Calculated properties

## amorphous Si64Sr29Al7 oxide
r2SCAN+rVV10 results
remark: a learned potential made the glass
optical dielectric constant: 2.46
static dielectric constant κ: 6.81